DFT results

Task: estimate the vdW-DF-C09 result for C incorporated on the N sublattice in ZrBaN2 [I-42d] (with 6.25% carbon).
Answer: total spin magnetic moment of the cell 0.999 μB and highest spin magnetic moment among all atomic sites 0.449 μB

Q: What does EV93 give for Sb incorporated on the Te sublattice in AlGaZnSe3Te [P1] (1 out of 5)?
A: The total spin magnetic moment of the cell is 0.994 μB and the highest spin magnetic moment among all atomic sites is 0.318 μB.

Q: What does PBEsol give for Pd substituting for Cu in chalcopyrite CuBSe2 [I-42d] (10% Pd)?
A: The total spin magnetic moment of the cell is 0.925 μB and the highest spin magnetic moment among all atomic sites is 0.314 μB.

Q: What does HISS give for a neutral O interstitial in CoPt5 [Amm2] (36-atom cell) (remark: doubtful)?
A: The total spin magnetic moment of the cell is 22.93 μB.

Task: estimate the PBEsol result for Zn incorporated on the In sublattice (site 1 of 4) in AlIn2P2As [P3m1] (1 out of 16) (remark: doubtful).
Answer: total spin magnetic moment of the cell 0.192 μB and highest spin magnetic moment among all atomic sites 0.017 μB

Q: What does LDA give for Ge incorporated on the Ga sublattice (next to 1 In and 3 Se) in GaInSSe [R3m] (1 out of 8) (remark: doubtful)?
A: The total spin magnetic moment of the cell is 0.499 μB and the highest spin magnetic moment among all atomic sites is 0.085 μB.

Q: What does rVV10 give for As incorporated on the Te sublattice (site 1 of 7) in W4STe7 [P3m1] (1 out of 28) (remark: doubtful)?
A: The total spin magnetic moment of the cell is 0.333 μB and the highest spin magnetic moment among all atomic sites is 0.050 μB.

Q: What does TM give for N incorporated on the O sublattice (3-fold site) in AlIn2ScO6 [C2/m] (1 out of 24)?
A: The total spin magnetic moment of the cell is 1.003 μB and the highest spin magnetic moment among all atomic sites is 0.544 μB.

Task: estimate the r2SCAN result for Ge incorporated on the Te sublattice in B8 MgTe (1 out of 24).
Answer: total spin magnetic moment of the cell 2 μB and highest spin magnetic moment among all atomic sites 0.742 μB

Q: What does r2SCAN give for N incorporated on the O sublattice (site 1 of 7) in Ta2ThO7 [C2/m] (1 out of 28)?
A: The total spin magnetic moment of the cell is 1 μB and the highest spin magnetic moment among all atomic sites is 0.659 μB.

Q: What does rVV10 give for Sb incorporated on the Se sublattice in GaPSe4 [P-42c] (1 out of 32)?
A: The total spin magnetic moment of the cell is 1 μB and the highest spin magnetic moment among all atomic sites is 0.143 μB.

Q: What does r2SCAN+rVV10 give for Nb incorporated on the Ag sublattice in AlAgS2 [P3m1] (1 out of 9)?
A: The total spin magnetic moment of the cell is 4 μB and the highest spin magnetic moment among all atomic sites is 1.913 μB.